WC run on cubic LiNaSe in #216 (remark: doubtful: it includes the strain energy of another functional's geometry) finished: enthalpy of mixing ΔH_mix from the Fm-3m end members Li2Se and Na2Se = 62.21 meV/atom
PBE+D3 run on cubic LiNa7Se4 in #215 (remark: doubtful: it includes the strain energy of another functional's geometry) finished: enthalpy of mixing ΔH_mix from the Fm-3m end members Li2Se and Na2Se = 21.84 meV/atom